{"compound": "Rb2MnF6 (rubidium hexafluoromanganate(IV))", "space_group": "Fm-3m, cubic", "method": "r2SCAN+U", "μ_Mn [μB]": 2.50}
{"compound": "TiInTl2Br6", "space_group": "P-1, triclinic", "method": "r2SCAN+U+rVV10", "electron effective mass m_n* (density of states) [m0]": 1.3, "effective density of states at the conduction band edge at room temperature [cm⁻³]": 3.9e+19, "separation between the lowest conduction band and the next one of the same spin [eV]": 0.05, "separation between the spin-up and spin-down conduction band minima [eV]": 0.69, "m_h* [m0]": 3.0, "density of states effective mass of holes [m0]": 2.4}
{"compound": "Rh3GdB2", "space_group": "P6/mmm, hexagonal", "method": "r²SCAN", "V_zz at the B nucleus [×10²¹ V/m²]": -0.21, "quadrupole asymmetry parameter for boron": 0.00, "absolute value of eQV_zz/h at the boron nucleus [MHz]": 0.210, "highest pure quadrupole resonance frequency of boron [MHz]": 0.105}
{"compound": "Pd3RhGe4", "space_group": "Pm, monoclinic", "method": "r²SCAN", "Rh–Ge nearest-neighbor distance [Å]": 2.44, "Pd–Ge nearest-neighbor distance [Å]": 2.47}
{"compound": "Zn2Au5Ca5", "space_group": "C2/m, monoclinic", "method": "r²SCAN", "theoretical band gap including spin-orbit coupling [eV]": 0.00}
{"compound": "AuPClF3", "space_group": "Pnma, orthorhombic", "method": "r2SCAN+rVV10", "hole mass along the b-axis [m0]": 0.52, "hole effective mass along c [m0]": 1.8}
{"compound": "NiAs-type SnIr", "space_group": "P6_3/mmc, hexagonal", "method": "r²SCAN", "G [GPa]": 62.8, "modulus of elasticity [GPa]": 168, "Poisson's ratio σ": 0.34, "ρ_calc [g/cm3]": 13.3, "bulk modulus under hydrostatic loading [GPa]": 171, "universal anisotropic index": 1.6}
{"compound": "MnHoGe", "space_group": "Pnma, orthorhombic", "method": "r²SCAN", "C44 [GPa]": 71.7, "C55 [GPa]": 35.1, "C66 [GPa]": 79.0}
{"compound": "Sn2Ga3RhSc3", "space_group": "P-62m, hexagonal", "method": "r²SCAN", "C11 [GPa]": 142, "C12 [GPa]": 58.3, "C13 [GPa]": 58.1, "C33 [GPa]": 172, "C44 [GPa]": 68.1}
{"compound": "SnPd4Sc", "space_group": "C2/m, monoclinic", "method": "r²SCAN", "Sc–Pd nearest-neighbor distance [Å]": 2.75, "Pd–Sn nearest-neighbor distance [Å]": 2.78}
{"compound": "SnCs2Te3O12", "space_group": "R-3m, rhombohedral", "method": "r²SCAN", "mean atomic volume [Å³ per atom]": 15.0}
{"compound": "MoAg2I4O14", "space_group": "C2/c, monoclinic", "method": "HSE", "theoretical smallest valence-to-conduction band separation at the same k-point [eV]": 3.34, "theoretical band gap including spin-orbit coupling [eV]": 3.14, "theoretical min. direct gap (incl. SOC) [eV]": 3.26}
{"compound": "Mn3CoO8", "space_group": "R-3m, rhombohedral", "method": "r2SCAN+U+rVV10 shifted to the HSE06 gap", "refractive index for 589 nm light polarised normal to the c axis": 2.96, "n_c(589 nm)": 2.32}
{"compound": "NiCoFeTi", "space_group": "Pmmm, orthorhombic", "method": "r²SCAN", "V_zz at the Co nucleus [×10²¹ V/m²]": 2.09, "quadrupole asymmetry parameter for cobalt": 0.62, "absolute value of eQV_zz/h at the cobalt nucleus [MHz]": 21.2, "highest pure quadrupole resonance frequency of cobalt [MHz]": 4.36, "V_zz at the Ni nucleus [×10²¹ V/m²]": -2.27, "quadrupole asymmetry parameter for nickel": 0.04}
{"compound": "NpTe2", "space_group": "P4/nmm, tetragonal", "method": "HSE", "theoretical band gap E_g [eV]": 0.00}
{"compound": "Al2Co3B2", "space_group": "Cmmm, orthorhombic", "method": "r²SCAN", "mean atomic volume [Å³ per atom]": 9.7}